First-principles data

When Ni3S2 (R32) is calculated with r²SCAN-L, the density of states within about 0.2 eV of the Fermi energy is 0.431 states/eV per atom.

We ran PBEsol+SOC on WMoNiAl (F-43m) (on the lattice of TaMoNiAl) and found that its density of states within about 0.2 eV of the Fermi energy is 0.843 states/eV per atom and its largest single-site spin moment (m_max) is 0.001 Bohr magnetons.

We ran GGA-PBEsol on LaRu2Sb2 (I4/mmm) and found that its density of states within about 0.2 eV of the Fermi energy is 0.513 states/eV per atom, its G_VRH is 54.98 GPa, its Young's modulus (Voigt–Reuss–Hill average) is 143.5 GPa, its elastic stiffness coefficient c11 is 187.8 GPa, its elastic stiffness coefficient c12 is 105.8 GPa and its elastic stiffness coefficient c13 is 84.43 GPa.

We ran HSE on ZrHfMo (I4mm) and found that its density of states within about 0.2 eV of the Fermi energy is 1.129 states/eV per atom and its average band velocity magnitude at EF is 3.695 10⁵ m/s.

We ran HSE12s on Ti4MoAl3 (P4/mmm) and found that its density of states within about 0.2 eV of the Fermi energy is 0.449 states/eV per atom.

We ran TM on CuAl3 (Pm-3n) and found that its density of states within about 0.2 eV of the Fermi energy is 0.402 states/eV per atom.

We ran r²SCAN on Co2Zn2Si (P-3m1) (constrained to the Co2Al2Si lattice) and found that its density of states within about 0.2 eV of the Fermi energy is 0.511 states/eV per atom, its free-carrier plasma energy averaged over all directions is 4.536 eV, its Drude plasma frequency for light polarized in the basal plane is 5.139 eV, its intraband plasma energy for polarisation parallel to the c axis is 2.983 eV, its ρ0λ averaged over transport directions is 13.34 10⁻¹⁶ Ω m² and its basal-plane ρλ is 10.49 10⁻¹⁶ Ω m².

When WTiSiGe3 (Amm2) is calculated with LAK, the density of states within about 0.2 eV of the Fermi energy is 0.346 states/eV per atom.